DFT-PBE predicts that the cubic barium yttrium tantalate (110) surface (d_slab = 6.0 Å) has a mean distance to the nearest neighbour of 2.122 Å, a distance between the film's outermost nuclei of 5.183 Å and a shortest distance between two atoms of 1.859 Å.
DFT-PBEsol gives the BAlN₂ (112̄0) surface (space group #156) (d_slab = 5.7 Å) a mean distance to the nearest neighbour of 1.548 Å, a distance between the film's outermost nuclei of 4.666 Å and a shortest distance between two atoms of 1.448 Å.
DFT-PBEsol gives the In₃Al₂GaP₃As₃ (010) surface (space group #8) (d_slab = 6.1 Å) a mean distance to the nearest neighbour of 2.415 Å, a distance between the film's outermost nuclei of 4.604 Å and a shortest distance between two atoms of 2.323 Å.
DFT-PBE gives the SnGeSTe (010) surface (space group #8) (d_slab = 6.3 Å) a mean distance to the nearest neighbour of 2.600 Å, a distance between the film's outermost nuclei of 4.302 Å and a shortest distance between two atoms of 2.207 Å.
DFT-PBEsol gives the CoRu (001) surface (space group #63) (d_slab = 5.9 Å) a mean distance to the nearest neighbour of 2.397 Å, a distance between the film's outermost nuclei of 4.046 Å and a shortest distance between two atoms of 2.316 Å.
DFT-PBEsol predicts that the HfTi₃ (100) surface (space group #44) (d_slab = 9.0 Å) has a mean distance to the nearest neighbour of 2.787 Å, a distance between the film's outermost nuclei of 7.403 Å and a shortest distance between two atoms of 2.737 Å.
DFT-PBEsol gives the Pt₂GeSi (010) surface (space group #11) (d_slab = 7.3 Å) a mean distance to the nearest neighbour of 2.394 Å, a distance between the film's outermost nuclei of 5.874 Å and a shortest distance between two atoms of 2.347 Å.
DFT-PBE predicts that the BaSrF₄ (112̄0) surface (space group #166) (d_slab = 4.3 Å) has a mean distance to the nearest neighbour of 2.452 Å, a distance between the film's outermost nuclei of 2.321 Å and a shortest distance between two atoms of 2.410 Å.